Relaxed structures from a DFT study of a free-standing (101) film of 8 cation layers cut from monoclinic (P21/c) ZrO2; with 2 H2O taken up on each face per 42 Å² cell

They can include metastable forms, forms that only their symmetry keeps from distorting, and reference structures, such as a clean host or a free molecule. Many lattices were held, and may come from another functional. Learned potentials proposed many of the starting structures, and made any amorphous part.

A film (8 H, 36 O and 16 Zr atoms), relaxed in r2SCAN+rVV10:
60
Lattice="5.2336 0 0 0 7.9328 0 0 0 30.2" pbc="T T F"
H 0.038 3.207 6.977
H 3.797 0.661 7.201
O 0.426 3.898 7.523
O 4.561 1.087 7.604
H 1.499 2.257 8.199
H 3.833 2.527 8.596
O 1.655 1.549 8.848
O 3.989 6.491 8.969
Zr 0.13 0.109 9.211
Zr 5.123 4.78 9.221
O 3.694 3.157 9.335
O 1.305 6.353 9.406
O 3.945 0.59 10.622
O 1.07 3.733 10.57
Zr 2.414 2.254 10.797
Zr 2.824 6.665 10.823
O 1.295 0.472 11.094
O 4.152 5.134 11.134
O 3.893 2.616 12.3
O 1.598 5.755 12.271
Zr 0.217 4.289 12.51
Zr 5.017 0.813 12.614
O 1.336 2.489 12.792
O 3.599 7.296 12.795
O 3.96 4.685 14.002
O 0.975 7.78 13.986
Zr 2.405 6.34 14.186
Zr 2.838 2.881 14.285
O 4.278 1.447 14.525
O 1.288 4.529 14.502
O 1.662 1.89 15.677
O 3.904 6.741 15.699
Zr 0.224 0.457 15.915
Zr 5.023 4.932 16.014
O 3.596 3.488 16.214
O 1.345 6.585 16.198
O 3.958 0.845 17.409
O 0.984 3.971 17.404
Zr 2.405 2.524 17.588
Zr 2.838 6.979 17.69
O 1.283 0.719 17.902
O 4.22 5.513 17.929
O 3.916 2.86 19.109
O 1.543 6.13 19.066
Zr 5.037 1.076 19.405
Zr 0.214 4.602 19.376
O 1.334 2.742 19.578
O 3.698 7.527 19.63
O 3.93 4.908 20.794
O 1.086 0.17 20.863
Zr 2.752 3.22 20.99
Zr 2.516 6.482 20.979
O 1.381 4.773 21.232
O 4.28 1.78 21.354
H 1.228 0.801 21.602
H 4.122 1.07 22
O 1.945 2.232 22.589
O 3.058 7.364 22.676
H 1.175 2.653 22.986
H 2.665 0.119 23.223

A film (8 H, 36 O and 16 Zr atoms), relaxed in r2SCAN+rVV10:
60
Lattice="5.2336 0 0 0 7.9328 0 0 0 30.7" pbc="T T F"
H 0.46 4.231 7.024
H 4.935 2.047 7.943
O 0.249 4.005 7.929
O 4.569 1.182 8.195
H 2.71 1.207 8.717
H 3.029 3.293 8.994
O 1.953 1.297 9.33
O 4.026 6.551 9.464
Zr 0.166 0.143 9.687
Zr 5.138 4.82 9.726
O 3.388 3.513 9.864
O 1.339 6.308 9.889
O 0.837 3.507 11.015
O 3.985 0.655 11.122
Zr 2.409 2.233 11.291
Zr 2.84 6.71 11.301
O 1.276 0.442 11.593
O 4.321 5.341 11.683
O 1.739 5.603 12.705
O 3.863 2.672 12.767
Zr 0.214 4.276 12.997
Zr 5.007 0.833 13.091
O 1.341 2.449 13.275
O 3.47 7.428 13.298
O 0.857 7.654 14.431
O 3.966 4.703 14.486
Zr 2.398 6.325 14.649
Zr 2.826 2.887 14.762
O 4.345 1.529 15.005
O 1.274 4.499 14.974
O 1.715 1.794 16.124
O 3.875 6.749 16.167
Zr 0.202 0.433 16.378
Zr 5.006 4.928 16.479
O 3.528 3.526 16.692
O 1.329 6.556 16.665
O 3.945 0.841 17.872
O 0.923 3.901 17.852
Zr 2.388 2.497 18.05
Zr 2.817 6.969 18.152
O 1.259 0.69 18.369
O 4.229 5.528 18.396
O 1.546 6.08 19.519
O 3.89 2.849 19.573
Zr 0.189 4.577 19.835
Zr 5.014 1.065 19.869
O 1.315 2.72 20.042
O 3.661 7.53 20.096
O 1.053 0.137 21.321
O 3.912 4.894 21.255
Zr 2.496 6.461 21.442
Zr 2.728 3.205 21.456
O 1.36 4.752 21.699
O 4.271 1.779 21.822
H 1.202 0.769 22.059
H 4.114 1.068 22.467
O 1.926 2.205 23.049
O 3.034 7.35 23.136
H 1.152 2.619 23.446
H 2.646 0.114 23.676

A film (8 H, 36 O and 16 Zr atoms), relaxed in r2SCAN+rVV10:
60
Lattice="5.2336 0 0 0 7.9328 0 0 0 30.6" pbc="T T F"
H 1.024 4.27 7.022
H 5.017 1.755 7.272
O 0.539 3.856 7.74
O 4.6 1.029 7.752
H 1.524 2.27 8.422
H 3.793 2.532 8.769
O 1.653 1.565 9.08
O 3.976 6.463 9.177
Zr 0.103 0.124 9.372
Zr 5.117 4.789 9.444
O 3.703 3.159 9.514
O 1.292 6.354 9.584
O 3.931 0.591 10.804
O 1.073 3.742 10.778
Zr 2.407 2.245 10.999
Zr 2.808 6.667 11.014
O 1.283 0.46 11.285
O 4.155 5.141 11.35
O 3.899 2.611 12.494
O 1.599 5.75 12.47
Zr 0.219 4.281 12.717
Zr 5.016 0.804 12.805
O 1.341 2.477 12.989
O 3.587 7.302 12.99
O 3.96 4.678 14.205
O 0.97 7.767 14.181
Zr 2.406 6.332 14.382
Zr 2.841 2.871 14.485
O 4.287 1.445 14.722
O 1.288 4.518 14.7
O 1.671 1.874 15.874
O 3.907 6.733 15.896
Zr 0.229 0.448 16.109
Zr 5.024 4.919 16.215
O 3.591 3.482 16.414
O 1.347 6.572 16.39
O 3.965 0.84 17.606
O 0.975 3.946 17.605
Zr 2.408 2.513 17.792
Zr 2.842 6.969 17.877
O 1.292 0.705 18.102
O 4.225 5.502 18.126
O 1.549 6.107 19.246
O 3.91 2.855 19.312
Zr 5.034 1.069 19.597
Zr 0.203 4.582 19.58
O 1.326 2.724 19.791
O 3.7 7.506 19.816
O 3.922 4.893 21.01
O 1.097 0.153 21.08
Zr 2.732 3.19 21.223
Zr 2.515 6.459 21.152
O 1.373 4.785 21.418
O 4.285 1.751 21.515
H 1.188 0.781 21.825
H 4.158 1.046 22.175
O 1.997 2.28 22.841
O 3.171 7.391 22.856
H 2.414 1.554 23.319
H 3.649 6.977 23.578

A film (8 H, 36 O and 16 Zr atoms), relaxed in r2SCAN+rVV10:
60
Lattice="5.2336 0 0 0 7.9328 0 0 0 30.5" pbc="T T F"
H 0.961 4.218 7.019
H 5.092 1.972 7.589
O 0.325 3.994 7.7
O 4.591 1.24 7.987
H 2.52 1.293 8.363
H 3.846 2.601 8.891
O 1.923 1.242 9.123
O 4.014 6.527 9.238
Zr 0.152 0.114 9.482
Zr 5.123 4.798 9.489
O 3.625 3.245 9.6
O 1.319 6.305 9.69
O 0.997 3.627 10.802
O 3.99 0.611 10.915
Zr 2.431 2.236 11.052
Zr 2.831 6.693 11.092
O 1.285 0.462 11.374
O 4.204 5.208 11.422
O 1.646 5.694 12.516
O 3.875 2.635 12.558
Zr 0.217 4.277 12.774
Zr 5.015 0.823 12.886
O 1.334 2.471 13.061
O 3.542 7.35 13.077
O 0.922 7.721 14.244
O 3.963 4.688 14.266
Zr 2.399 6.328 14.449
Zr 2.828 2.881 14.55
O 4.307 1.485 14.796
O 1.28 4.512 14.765
O 1.684 1.841 15.931
O 3.889 6.74 15.962
Zr 0.211 0.44 16.178
Zr 5.012 4.925 16.274
O 3.557 3.507 16.481
O 1.335 6.565 16.462
O 3.947 0.84 17.67
O 0.951 3.934 17.657
Zr 2.393 2.506 17.847
Zr 2.825 6.97 17.951
O 1.267 0.701 18.165
O 4.222 5.517 18.191
O 1.541 6.102 19.323
O 3.901 2.851 19.37
Zr 0.198 4.586 19.635
Zr 5.022 1.067 19.668
O 1.322 2.728 19.838
O 3.676 7.526 19.893
O 1.066 0.15 21.123
O 3.918 4.898 21.054
Zr 2.503 6.467 21.241
Zr 2.737 3.21 21.252
O 1.368 4.759 21.495
O 4.272 1.777 21.618
H 1.213 0.782 21.861
H 4.116 1.067 22.265
O 1.93 2.215 22.847
O 3.042 7.352 22.938
H 1.158 2.633 23.243
H 2.651 0.111 23.481
